Computed values

wurtzite GaN (space group P63mc), vacancy of Ga next to a vacancy of N, net spin 1 μB at charge +3 and 2 μB at charge +2 by hybrid DFT (HSE06) (remark: the spin is unsure; may be a broken-symmetry spin state; such barriers missed their lab check, and real ones can be far lower) -> classical capture barrier from the configuration-coordinate curves (hole capture at charge +2) 0.09 eV, Marcus capture barrier (hole capture at charge +2) 0.08 eV
gas-phase dissociative ionization e⁻ + SiH2(OEt) → SiH(OEt) + H⁺ + 2 e⁻ by PBE0-D3(BJ)//ωB97X-D3(BJ) (remark: not checked against measurements) -> thermochemical threshold energy at 0 K 16.02 eV
an intermediate of the gas-phase oxidative addition Rh(acac) + SiH2Cl2 → Rh(SiH2Cl)(acac)Cl, triplet, with both the old and the new bonds, off the path; acac: acetylacetonate by r2SCAN-D4//ωB97X-D3(BJ) (remark: not checked against measurements; a ground state's spin is unsure) -> enthalpy at 298 K relative to the separated reactants -160.1 kJ/mol
interstitially incorporated K in amorphous Ta₃₆Si₁₄N₅₀, inserted into the largest voids, then relaxed, average over sites by DFT (r2SCAN) (remark: a learned potential made the glass) -> Bader charge of K (at rest) 0.70 e, Bader volume of K (at rest) 14.1 Å³, magnetic moment of K (at rest) 0.0 μB, distance from K to its nearest atom (at rest) 2.45 Å
the gas-phase ion-pair formation e⁻ + NFCl → NF⁺ + Cl⁻ + e⁻ by CCSD(T)//ωB97X-D3(BJ) (remark: not checked against measurements) -> thermochemical threshold energy at 0 K 10.62 eV
Pd₄Y₃ (space group R3̄), r2SCAN lattice parameters and atomic positions by LAK + Boltzmann transport with a constant mean free path (remark: not checked against measurements) -> transverse orbital magnetoresistance Δρ/ρ (averaged over three axes, with field times mean free path at 100 T nm) 3.0 %, transverse orbital magnetoresistance Δρ/ρ (averaged over three axes, with field times mean free path at 1000 T nm) 60 %, longitudinal orbital magnetoresistance Δρ/ρ (averaged over three axes, with field times mean free path at 100 T nm) 1.6 %, longitudinal orbital magnetoresistance Δρ/ρ (averaged over three axes, with field times mean free path at 1000 T nm) 28 %
cyclic surface species cyclo[CCHCHCHCH] on the mixed aluminum/rhodium-terminated RhAl(110) face by optB88-vdW//rev-vdW-DF2 (remark: the same calculation in rev-vdW-DF2 missed its lab check) -> formation energy (against CH4(g) and H2(g)) 5.81 eV
amorphous InGaZnO4, O atom (neighbours Ga at 1.89 Å (which has 4 O), Zn at 1.95 Å (4 O), In at 2.30 Å (6 O), In at 2.50 Å (5 O); 3.98 Å from the defect) at an O vacancy (charge +2; the missing O was bonded to 3 In and 1 Zn; nearest metals In at 2.1 Å, Zn at 2.2 Å, In at 2.4 Å, In at 2.9 Å and Ga at 3.0 Å) by LAK on r2SCAN geometries (remark: such values missed their lab check; a learned potential made the glass) -> quadrupole coupling C_Q of ¹⁷O 3.87 MHz, field-gradient asymmetry η 0.50
bcc Mo grain boundary (Σ13, symmetric tilt, plane (510), rotation axis [001]) by DFT (r2SCAN) (remark: not checked against measurements) -> work of separation 4.90 J/m²
amorphous HfO2, one He atom, at one cell's bottleneck, in a ring of 4 Hf and 4 O atoms, centred 1.89 Å from the nearest atom of the undisturbed glass, closest contact He to O 2.09 Å by transition-state theory on r2SCAN+rVV10 (remark: not checked against measurements; a learned potential made the glass; the top is approximate, as no saddle converged; uncertain by an order of magnitude or more; a real film may be far more permeable) -> log10 of the permeability in mol/(m s Pa) (that cell's, dilute gas, 25 °C) -39.1, log10 of the permeability in mol/(m s Pa) (that cell's, dilute gas, 200 °C) -29.7, log10 of the permeability in mol/(m s Pa) (that cell's, dilute gas, 400 °C) -24.9
loss of one H atom from adsorbed SiHF₂ to the Ni/Si-terminated NiSi(111) surface, leaving SiF₂* and H* by rev-vdW-DF2 (remark: not checked against measurements) -> reaction energy (each species adsorbed separately) -0.52 eV
Si• with Ge, O and Si back bonds near the interface of HfO₂/SiO₂ on Si₀.₇₅Ge₀.₂₅(001) coherently strained to Si, 0.6 Å into the Si0.75Ge0.25 from interface 1, the upper (001) face of Si0.75Ge0.25 against SiO2, total charge 0, reaction: Si-H → bare Si + H on a nearby anion by r2SCAN + transition-state theory with a kT/h prefactor (remark: one path at one site in one model; the same calculation in HSE06 missed its lab check) -> log10 of the zero-point-corrected forward rate per second (at 125 °C) -30.5, log10 of the zero-point-corrected forward rate per second (at 400 °C) -12.5
C (space group Fd-3m), Ge on C's site next to a vacancy of C, in its lowest form at each charge by DFT (r2SCAN) -> relaxation volume (charge -2, Fermi level at the valence band top) 5.8 Å³, relaxation volume (charge -2, Fermi level at the conduction band bottom) 4.1 Å³, slope of the formation energy with tensile biaxial strain in the (001) plane (charge -2, Fermi level at the valence band top) -289 meV/%, slope of the formation energy with tensile strain under uniaxial stress along [110] (charge -2, Fermi level at the valence band top, minimum over orientations) -310 meV/%, slope of the formation energy with tensile strain under uniaxial stress along [110] (charge -2, Fermi level at the valence band top, maximum over orientations) 24 meV/%
bare Cu(111), ordered monolayer of the amine C4H11N (R-NH2 → RNH2*, R = butyl), 5.21 molecules per nm², 2 per cell by BEEF-vdW on rev-vdW-DF2 geometries (remark: not checked against measurements; not every molecule is bonded to the surface) -> reaction energy per molecule (from the uncoated surface and the gas, negative if favourable) -0.57 eV
aqueous conversion of [Ge(C3H2O4)2(H2O)2] (octahedral, singlet, ligand bound by 4 carboxyl O) to [Ge(C3H3O4)2(OH)2(H2O)] (trigonal bipyramidal, singlet, ligand bound by 2 carboxyl O, protonated at carboxyl O ×2), balanced by liquid water; ligand, in any protonation state: malonate by r2SCAN-D4/SMD//B3LYP-D4 with no outer waters (remark: not checked against measurements) -> standard Gibbs energy change at 25 °C 19.4 kJ/mol
O vacancy with 2 N in place of 2 O beside it near the interface of amorphous Al2O3 on bixbyite In2O3(001), site in bixbyite In₂O₃, depth 0.0 Å, origin at interface 1 by hybrid DFT (HSE06) (remark: one site in one model; the defect moves or rebonds away from this site) -> net spin moment (charge state 0) 0.00 μB